Computed values

At the r2SCAN+U level, gamma-iron(II) orthosilicate shows a magnetization M of 0.00 μB per atom. At the r²SCAN level, a (10-10)-oriented hexagonal KAg3Au2 surface in P6/mmm shows a specific surface energy of 0.72 J/m^2. According to a fit to the RPA's screening (on r2SCAN's bands), orthorhombic CaScO(BO3) in Pnma has a screening parameter μ of 1.44 Å⁻¹. At the r²SCAN level, Hf6O in P-31c shows a formation energy of -0.86 eV/atom. According to r2SCAN+rVV10, the (230) surface of Ag2CdTiS4 in Pmn21 has a specific surface energy of 0.44 J/m^2. At the r²SCAN level, tetragonal PdPt2S3 in P4_2/mmc shows a bulk modulus B0 of 132 GPa. At the G0W0 with spin-orbit coupling level, orthorhombic TlAuS in Cmcm shows a calculated energy band gap of 1.11 eV. According to r2SCAN with the coupling to phonons, orthorhombic NiBe3 in Immm (spin-orbit: if heavy) has an electronic heat capacity coefficient calculated with r2SCAN, after any correction for spin-orbit interaction of 2.64 mJ/(mol K²).